Computed values

cubic NiAl (nickel monoaluminide) (space group Pm-3m, no. 221), Y_{Ni} by r²SCAN → partial charge on yttrium from Bader analysis 1.16 e, local magnetic moment on Y 0 μ_B, Ω_rel 21.6 Å³, closest Y-Al contact 2.73 Å, closest Y-Ni contact 2.84 Å